DFT results

crystal & case & functional & remark & result \\
\hline
reaction PtCl2(CO)2(g) + H2(g) → Pt(s) + 2 CO(g) + 2 HCl(g) & - & ωB97M-V with measured sublimation enthalpies & this method missed its lab check & enthalpy change of the reaction at 298 K -0.10 eV \\
single Ta atom on freestanding 1H-NbS$_{2}$ monolayer with an S divacancy formed by removing the top and bottom S atoms of one column & adsorption geometry, 46-atom sheet under periodic boundary conditions & rev-vdW-DF2 & - & work function of the face carrying the atom 5.79 eV \\
dissociative ionization of gaseous Ir(CO)(PH$_{3}$) to Ir(PH$_{3}$)⁺ + CO + 2e⁻ by electron impact & - & CCSD(T)//ωB97X-D3(BJ) & not checked against measurements & thermochemical threshold E$_{th}$(0 K) 9.79 eV \\
amorphous InGaZnO4 of low density (5.24 g/cm³) & O atom (bonded to 2 Ga and 1 Zn at 1.83 to 1.98 Å), defect-free, quenched sample 7 & r2SCAN with semicore states & such values missed their lab check; a learned potential made the glass & C_Q(¹⁷O) 5.65 MHz \\